BaSrTi$_2$O$_6$ (R3m, rhombohedral); WC; E$_{form}$ -3.21 eV atom⁻¹
Ge$_5$Si$_2$C(11$\bar{2}$0) surface (P3m1, trigonal), d$_{slab}$ = 9.4 Å; PBE (remark: doubtful: it includes the strain energy of another functional's geometry); surface formation energy 0.74 J/m²